Calculated properties

1. palladium ditelluride (Pa3̄, No. 205), neutral Pd vacancy, 24-atom cell: HSEsol calculated ε(lowest unoccupied) − ε(highest occupied) 0.052 eV